* γ-germanium(IV) nitride [Fd3̄m, no. 227]: DFT-PBEsol (remark: doubtful) enthalpy of formation -0.1 eV per atom [experiment: Ge3N4 (phase not stated): formation enthalpy -61.9 kJ/mol (298 K)]
* ordered AlAs₀.₂₅Sb₀.₇₅ [I4̄2m, no. 121]: PET-OMAD-S (machine-learned potential) enthalpy of formation -0.2 eV per atom
* LaPbAgTeO₆ [F4̄3m, no. 216]: DFT-PBE enthalpy of formation -1.3 eV per atom
* gold lead tin telluride Au₂PbSnTe₄ [I4̄, no. 82]: PET-OMAD-S (machine-learned potential) enthalpy of formation 0.0 eV per atom
* Ag-Ni compound AgNi [P3m1, no. 156]: DFT (r2SCAN) (remark: doubtful: it includes the strain energy of another functional's geometry) enthalpy of formation 0.2 eV per atom
* TaSiC₂ [P3m1, no. 156], P3m1 ordered phase, 12% dissimilar pairs: DFT-PBEsol enthalpy of formation 0.0 eV per atom
* cadmium telluride [P6₃/mmc, no. 194]: DFT (r2SCAN) enthalpy of formation -0.4 eV per atom [experiment: CdTe (F-43m): formation enthalpy -92.5 kJ/mol (single crystal, 298 K)]
* lanthanum oxychloride [P4/nmm, no. 129]: PBE+D3 enthalpy of formation -3.3 eV per atom [experiment: formation enthalpy -243.8 kcal/mol (298 K)]